Calculated properties

initially bare Si(111), with adatoms and rest atoms (2×2), after adsorbing 7.8 I per nm², removal of one surface atom as SiI4(g), 1.53 nm² cell / r2SCAN+rVV10 (remark: not checked against measurements; a rebuilt layer, which a real surface needn't reach; an upper bound) / removal energy of the most easily removed site found, with surface species providing any ligands 2.86 eV
amorphous Al2O3 film on amorphous InGaZn4O7, O vacancy (charge +2; 1.4 Å into the amorphous InGaZn4O7 from the interface; nearest its centre are O at 2.1 Å, In at 2.3 Å and In at 2.4 Å) in a stack / PBEsol on HSE06 geometries (remark: atoms' shifts narrowly missed their lab check; one small model of the interface) / initial-state contribution to the defect-induced O 1s binding-energy shift ΔE_B of an individual atom 3.4 Å from the defect center (algebraically higher of 2 distinct shifts at that distance) 0.50 eV / initial-state contribution to the defect-induced O 1s binding-energy shift of an atom 3.5 Å from the defect's center 0.58 eV / initial-state contribution to the defect-induced O 1s binding-energy shift of an atom 3.6 Å from the defect's center 0.29 eV / initial-state contribution to the defect-induced Zn 2p binding-energy shift of an atom 3.6 Å from the defect's center 0.31 eV
α-quartz SiO2 (No. 154), Hf–N complex (Hf_Si–N_O), energetically preferred configuration in each charge state / DD-r2SCAN (remark: the supercell may bias an open shell's anisotropy; depends on the cell's size; not checked against measurements) / lowest eigenvalue of the elastic dipole tensor in charge state +2, with the Fermi level at the VBM (positive for lattice expansion) -21.9 eV / intermediate principal value of the force dipole tensor (elastic dipole, positive for dilation of the crystal) in the +2 charge state, E_F at the valence band top 3.8 eV / largest principal value of the elastic dipole tensor in charge state +2 with the Fermi level at the VBM (positive for lattice expansion) 15.5 eV
IrAl (Pm-3m), Br trapped at a vacancy of Al / RPBE on rescaled r2SCAN geometries (remark: not checked against measurements; the real crystal is probably full of vacancies, unlike this ideal one; the small cell strains the interstitial, raising its energy) / log10 of the vacancy-to-host-atom ratio at which half of the bromine is trapped at 100 °C -68.4 / log10 of the vacancy-to-host-atom ratio at which half of the bromine is trapped at 400 °C -37.8 / log10 of the vacancy-to-host-atom ratio at which half of the bromine is trapped at 800 °C -23.5
Ta(NMe2)5 adsorbed on amorphous HfO2 with 6.7 F per nm², molecularly adsorbed at 0.84 per nm² / RPBE-D3//r2SCAN+rVV10 (remark: not checked against measurements; one small patch, and a learned potential made the glass; the surface is metastable, as it has a lower form; a bond of the surface opens) / adsorption energy, negative when adsorption is favourable -1.45 eV
M-phase (P21/c) ZrO2 (-111) film with 6 layers of metal ions and vacuum on both sides, 2 H2O per face per 44 Å² cell, 2 Al_Zr and 1 O vacancy, surface-layer dopants / one-shot HSE06 on r2SCAN+rVV10 orbitals and geometries (remark: not checked against measurements; includes a lasting rearrangement of the host; sensitive to the arrangement of H; the k-mesh can miss a band edge) / dopant-side surface ionization potential 6.61 eV / E_vac − E_VBM at the far surface 7.34 eV / electron affinity (EA) at the face closest to the dopants 1.23 eV / EA (far face) 1.96 eV / computed band gap (counting any surface states) 5.38 eV
anatase TiO2, Co substitutional on Ti, charge 0, spin 1/2, about C2v symmetry, nucleus: O with 1 Co at 1.92 Å and 2 Ti at 1.92 Å, 1.92 Å from the atom with the most spin / DFT-HSE06 (remark: a lower, rearranged state exists) / ¹⁷O isotropic hyperfine coupling constant 0.78 MHz / ¹⁷O anisotropic hfi parameter (A∥ − a)/2 3.12 MHz / net unpaired spin inside the atomic Voronoi polyhedron -0.022 electrons / l = 1 component of the spin population in the atom's PAW sphere -0.019 electrons
α-Al2O3(0001) (hydroxylated, bridging OH: 15.3 nm⁻²), band of the Si-O stretch of O bonded to two Al and Si (one mode per cell) at the reacting site after the step O-H* + Si(nPr)Cl3 → O-Si(nPr)Cl2* + HCl, 1.4 nm² supercell / r2SCAN+rVV10 (remark: such values missed their lab check in r2SCAN+rVV10; the product may have lower forms) / harmonic vibrational frequency 971 1/cm / harmonic frequency with H replaced by D 958 1/cm
As vacancy decorated with 2 H near the interface of Al2O3 on an As-terminated In0.5Ga0.5As(001) substrate, 1.1 Å deep in In0.5Ga0.5As, interface 1, top As-terminated In0.5Ga0.5As(001)/Al2O3 interface / TASK (remark: one site in one model; one charge is only metastable; the passivant doesn't stay bonded at the defect; its depth differs with its charge; the same calculation in HSE06 missed its lab check) / E(+5/+4) − E_V, with E_V of In0.5Ga0.5As -0.12 eV / E(+5/+3) − E_V, with E_V of In0.5Ga0.5As -0.85 eV / E(+4/+3) − E_V, with E_V of In0.5Ga0.5As -1.57 eV / E(+3/+1) − E_V, with E_V of In0.5Ga0.5As -0.77 eV / E(+2/+1) − E_V, with E_V of In0.5Ga0.5As -1.69 eV
CO adsorbed on Mo(110) precovered with 6.2 Br per nm², 1.12 nm² cell / RPBE//rev-vdW-DF2 (remark: the same calculation in rev-vdW-DF2 missed its lab check on clean surfaces) / surface binding energy of the adsorbate, E_b (negative if bound) -1.36 eV / weakening of adsorption relative to the clean surface (positive if weaker) 0.09 eV
AlN, O interstitial defect, spin-polarized, total moment 0 μB at charge state 0 and 1 μB at charge state -1 / DFT-r2SCAN (remark: one charge is never the lowest (negative U); the carrier changes its orbital on the way; one vibration describes it poorly; such barriers missed their lab check, and real ones can be far lower) / height of the crossing point above the initial-state minimum in the configuration coordinate diagram, hole capture at q = -1 0.35 eV
cubic diamond (C), Al–Be complex (Al_C–Be_C), charge +1, spin 1, about C3v symmetry, nucleus: C with 4 C at 1.50 to 1.55 Å, 1.5 Å from the atom with the most spin, mean of 3 alike / r2SCAN on HSE06 geometries (remark: in a test radical the isotropic part was over 25% off the all-electron value) / isotropic ¹³C hyperfine coupling constant -5.37 MHz / dipolar part of the ¹³C hyperfine interaction, (A∥ − A_iso)/2 0.81 MHz
GaAs, Pt substitutional on Ga, charge 0, spin 3/2, about Td symmetry, nucleus: Ga with 4 As at 2.45 Å, 6.94 Å from the atom with the most spin, mean of 12 alike / PBEsol on HSE06 geometries (remark: the ground state is unsure; the isotropic part lacks core polarization) / isotropic hf interaction constant a of ⁶⁹Ga -2.03 MHz / anisotropic part (A∥ − a_iso)/2 of the ⁶⁹Ga hyperfine interaction 0.07 MHz
first transition state in the aqueous cleavage of the Si-C bond of Si(OSiH3)(OH)2-CH3 (a cluster model of a low-k organosilicate) by water (helped by ethylenediamine), 3 further explicit waters, etchant at 1 mol/L, associative path; at this point: Si-O forms and H transfer / B3LYP-D4/C-PCM / Si-C bond distance (bond to the leaving group) 1.868 angstrom / magnitude of the imaginary frequency ν‡ 669 1/cm / silicon–oxygen separation along the forming bond 2.066 angstrom / ∠(incoming group···central atom–leaving group) 86 °
gas-phase abstraction Co(EtCp)2 + CH3 → Co(cyclo[C(CHCH3)CHCHCHCH])(EtCp) + CH4 / ωB97M-V//ωB97X-D3(BJ) (remark: this method missed its lab check on transition metals' reaction enthalpies) / molar reaction enthalpy Δ_rH at T = 298 K -76.8 kJ mol⁻¹ / Gibbs free energy of the products relative to the reactants at 100 °C and 1 bar -78.9 kJ mol⁻¹ / Gibbs free energy of the products relative to the reactants at 200 °C and 1 bar -78.6 kJ mol⁻¹ / Gibbs free energy of the products relative to the reactants at 300 °C and 1 bar -78.1 kJ mol⁻¹ / Gibbs free energy of the products relative to the reactants at 400 °C and 1 bar -77.4 kJ mol⁻¹
P diffusion along the [1-100] symmetric tilt boundary with a (11-23) boundary plane in hcp Ru / RPBE (remark: the same calculation in r2SCAN missed its lab check) / activation energy for migration of the P–vacancy pair on Ru sites along [1-100] 1.40 eV / activation energy for migration of the P–vacancy pair on Ru sites along [11-2-2] 1.61 eV / barrier to phosphorus migration by an interstitial or interstitialcy mechanism along [1-100] 0.83 eV / barrier to phosphorus migration by an interstitial or interstitialcy mechanism along [11-2-2] 1.71 eV
monoclinic ZrO2 (No. 14), F–Ga complex (F_O–Ga_Zr), charge -1, spin 1/2, on the O site with 3 Zr at a mean 2.09 Å, about C1 symmetry, nucleus: O with 3 Zr at 2.08 to 2.18 Å, 2.48 Å from the atom with the most spin / DFT-HSE06 (remark: this charge is never the stable one) / ¹⁷O isotropic hyperfine coupling constant -38.8 MHz / ¹⁷O anisotropic hfi parameter (A∥ − a)/2 -3.15 MHz / oxygen-17 quadrupole coupling constant (QCC) 0.25 MHz / electric field gradient asymmetry parameter 0.46 / net unpaired spin inside the atomic Voronoi polyhedron 0.040 electrons / s contribution to the site's PAW-sphere spin magnetisation 0.004 electrons
4H-SiC, S–N complex (S_C–N_i), 4H structure, charge state +1, at the carbon site coordinated by 4 silicon atoms at 1.88 to 1.90 Å / DFT-r2SCAN / Si Bader charge (one atom, 1.6 Å from the defect center) 2.74 e / Si Bader charge (one atom, 1.8 Å from the defect center) 2.73 e / C Bader charge (one atom, 2.0 Å from the defect center) -1.65 e / C Bader charge (mean of 2 atoms, 2.6 Å from defect centre) -2.72 e / Si Bader charge (one atom, 2.7 Å from the defect center) 2.82 e / Si Bader charge (one atom, 2.8 Å from the defect center) 2.77 e
gaseous PH2(NMe2), name: (dimethylamino)phosphine / G0W0@ωB97X-D3(BJ)//ωB97X-D3(BJ) / binding energy of occupied level 7, counted from the highest, with levels of like energy grouped 15.6 eV / binding energy of occupied level 8, counted from the highest, with levels of like energy grouped 16.0 eV / binding energy of occupied level 9, counted from the highest, with levels of like energy grouped 19.2 eV
gaseous PdH(hfac), name: (hexafluoroacetylacetonato)hydridopalladium / binary-encounter-Bethe (BEB) theory on G0W0 levels//ωB97X-D3(BJ) (remark: not checked against measurements) / maximum of the total ionization cross section σ_ion(E) for electron collisions 24.4 Å² / electron ionization (EI) cross-section peak energy 102 eV
amorphous oxide with a metal composition of In:Ga:Zn = 3:1:2, In atom (with a share of the trapped electrons; neighbours O at 2.16, 2.21, 2.25 and 2.43 Å; nearest metal Ga at 2.73 Å; 2.66 Å from the defect) at interstitial H (charge -1; as a hydroxyl; nearest metals Ga at 2.6 Å, In at 2.7 Å, In at 2.7 Å, Zn at 2.8 Å and Zn at 2.8 Å) / DFT-r2SCAN (remark: such values missed their lab check, which had only other elements; a learned potential made the glass; metals trap two of the electrons, and in HSE06 such forms are almost never as stable as charge +1; includes a lasting rearrangement of the glass) / ¹¹⁵In nuclear quadrupole coupling constant (C_Q) -220 MHz / quadrupolar asymmetry parameter η_Q 0.62
the gas-phase dissociative ionization e⁻ + Mo(NCMe)2 → Mo(NCMe) + MeCN⁺ + 2 e⁻, NCMe: acetonitrile / B2GP-PLYP-D3(BJ)//ωB97X-D3(BJ) (remark: not checked against measurements) / thermodynamic energy threshold E_thr at 0 K 14.01 eV
amorphous Ga-Zn oxide (Ga:Zn = 1:1), Zn atom (with a share of the trapped electrons; neighbours O at 1.95 and 2.10 Å; nearest metal Zn at 2.48 Å; 1.43 Å from the defect) at an O vacancy (charge 0; the missing O was bonded to 1 Ga and 3 Zn; nearest metals Zn at 1.4 Å, Zn at 1.8 Å, Zn at 2.1 Å, Ga at 2.2 Å and Ga at 3.5 Å) / HSE06 on r2SCAN geometries (remark: such values missed their lab check; a learned potential made the glass; the sign means little, as η is near 1) / nuclear quadrupole coupling constant C_Q of ⁶⁷Zn -31.3 MHz / quadrupolar asymmetry parameter η_Q 0.97
the fourth transition state in the aqueous cleavage of the Si-O bond of Si(OSiH3)F2-OSiH3 (a cluster model of SiO2) by water, 4 further explicit waters, in pure water, associative path; at this point: Si-O breaks / B3LYP-D4/C-PCM / Si-O bond distance (bond to the leaving group) 2.285 angstrom / magnitude of the imaginary frequency ν‡ 149 1/cm